We ran r²SCAN+rVV10 on C2/c SrSiO3(10-1) on R-3m Bi2Se3(0001) and found that its work per unit area to separate the interface into two free surfaces is 0.39 J/m², its minimum interfacial distance is 2.20 angstrom and its dipole-induced potential shift at the interface is -0.42 eV.
When the WSi2(001) [I4/mmm]/RbAu(110) [Pm-3m] interface is calculated with r²SCAN+rVV10 (remark: this method failed a lab check: work of separation), the work per unit area to separate the interface into two free surfaces is 1.44 J/m².
When the CuBSe2(101) [I-42d]/ScAlN2(100) [Pmc21] [wurtzite (11-20)] interface is calculated with r²SCAN+rVV10, the work per unit area to separate the interface into two free surfaces is 1.39 J/m², the minimum interfacial distance is 1.85 angstrom and the dipole-induced potential shift at the interface is 1.89 eV.
We ran r²SCAN+rVV10 on the VTc(110) [Pm-3m]/ZnGa2O4(110) [Fd-3m] interface (remark: this method failed a lab check: work of separation) and found that its work per unit area to separate the interface into two free surfaces is 2.59 J/m².
When the ScCl3(0001) [R-3]/Ge2Sb2Te5(0001) [P-3m1] interface is calculated with r²SCAN+rVV10, the work per unit area to separate the interface into two free surfaces is 0.18 J/m², the minimum interfacial distance is 3.64 angstrom and the dipole-induced potential shift at the interface is 0.01 eV.
We ran r²SCAN+rVV10 on the ZrSiS(001) [P4/nmm]/Nb3Sn(100) [Pm-3n] interface and found that its work per unit area to separate the interface into two free surfaces is 1.47 J/m², its minimum interfacial distance is 2.31 angstrom and its Φ(ZrSiS) − Φ(Nb3Sn) is 1.14 eV.
When the B(01-12) [R-3m]/SnO2(100) [P42/mnm] interface is calculated with r²SCAN+rVV10, the work per unit area to separate the interface into two free surfaces is 3.43 J/m², the minimum interfacial distance is 1.41 angstrom and the dipole-induced potential shift at the interface is -0.54 eV.
We ran r²SCAN+rVV10 on La(111) on Ta2Si(112) (CuAl2 structure) and found that its reversible work per unit area to separate the interface into two free surfaces is 2.87 J/m², its work of adhesion Wad (at most 2γ_metal) is 1.70 J/m², its contact angle is 0 ° and its interfacial distance is 2.18 angstrom.
When the Ti9Se2(010) [Pbam]/V2AlC(0001) [P63/mmc] interface is calculated with r²SCAN+rVV10, the work per unit area to separate the interface into two free surfaces is 3.62 J/m², the minimum interfacial distance is 2.47 angstrom and the Φ(Ti9Se2) − Φ(V2AlC) is -0.86 eV.
When the NiSb(10-11) [P63/mmc]/Mo2N(001) [I41/amd] interface is calculated with r²SCAN+rVV10, the work per unit area to separate the interface into two free surfaces is 2.74 J/m², the minimum interfacial distance is 1.96 angstrom and the Φ(NiSb) − Φ(Mo2N) is 0.70 eV.
We ran r²SCAN+rVV10 on Pnma ZrGe(001) on I4/mcm BaTe2(101) (remark: this method failed a lab check: work of separation) and found that its work per unit area to separate the interface into two free surfaces is 1.43 J/m².
We ran r²SCAN+rVV10 on the BaAg2(011) [Imma]/Ti2N(110) [P42/mnm] interface and found that its work per unit area to separate the interface into two free surfaces is 1.82 J/m², its minimum interfacial distance is 2.71 angstrom and its Φ(BaAg2) − Φ(Ti2N) is -1.04 eV.
We ran r²SCAN+rVV10 on Pmc21 AlInN2(010) [wurtzite (10-10)] on Pnma SrGd2O4(101) and found that its work per unit area to separate the interface into two free surfaces is 1.38 J/m², its minimum interfacial distance is 2.16 angstrom and its dipole-induced potential shift at the interface is 1.29 eV.
We ran r²SCAN+rVV10 on the MoGe2(101) [Pnma]/InGaAs2(100) [P-4m2] [zincblende (110)] interface (remark: this method failed a lab check: work of separation) and found that its work per unit area to separate the interface into two free surfaces is 1.76 J/m².
We ran r²SCAN+rVV10 on the Ta(100) [Im-3m]/NdZn(100) [Pm-3m] interface and found that its work per unit area to separate the interface into two free surfaces is 3.45 J/m², its minimum interfacial distance is 2.64 angstrom and its Φ(Ta) − Φ(NdZn) is -0.09 eV.
We ran r²SCAN+rVV10 on the MgCu2(100) [Fd-3m]/InGaN2(010) [Pmc21] [wurtzite (10-10)] interface (remark: this method failed a lab check: work of separation) and found that its work per unit area to separate the interface into two free surfaces is 2.16 J/m².
When the Co2Si(001) [Pnma]/InAs(110) [F-43m] interface is calculated with r²SCAN+rVV10 (remark: this method failed a lab check: work of separation), the work per unit area to separate the interface into two free surfaces is 2.15 J/m².
We ran r²SCAN+rVV10 on Ni(111) on LaAlO3(10−10) (rhombohedral perovskite structure) (remark: this method failed a lab check: a work of adhesion's change between two substrates) and found that its reversible work per unit area to separate the interface into two free surfaces is 1.29 J/m², its work of adhesion Wad (at most 2γ_metal) is 1.29 J/m² and its contact angle is 118 °.
When R-3 CrGeTe3(0001) on P63mc CdS(10-10) is calculated with r²SCAN+rVV10, the work per unit area to separate the interface into two free surfaces is 0.37 J/m², the minimum interfacial distance is 3.13 angstrom and the dipole-induced potential shift at the interface is -0.80 eV.
We ran r²SCAN+rVV10 on the HfC(100) [Fm-3m]/BeS(100) [F-43m] interface (remark: this method failed a lab check: work of separation) and found that its work per unit area to separate the interface into two free surfaces is 1.35 J/m².
When the HgIn(01-12) [R-3m]/TmMg(100) [Pm-3m] interface is calculated with r²SCAN+rVV10, the work per unit area to separate the interface into two free surfaces is 2.57 J/m², the minimum interfacial distance is 3.01 angstrom and the Φ(HgIn) − Φ(TmMg) is 0.88 eV.
We ran r²SCAN+rVV10 on the Co2FeAl(111) [Fm-3m]/WSe2(0001) [P63/mmc] interface (remark: this method failed a lab check: work of separation) and found that its work per unit area to separate the interface into two free surfaces is 1.16 J/m².
We ran r²SCAN+rVV10 on the Zr(0001) [P63/mmc]/Sr3V2O8(0001) [R-3m] interface (remark: this method failed a lab check: work of separation) and found that its work per unit area to separate the interface into two free surfaces is 1.56 J/m².
We ran r²SCAN+rVV10 on the SrMoO4(112) [I41/a]/Rb2PtS2(001) [Immm] interface and found that its work per unit area to separate the interface into two free surfaces is 0.34 J/m², its minimum interfacial distance is 2.92 angstrom and its dipole-induced potential shift at the interface is 1.78 eV.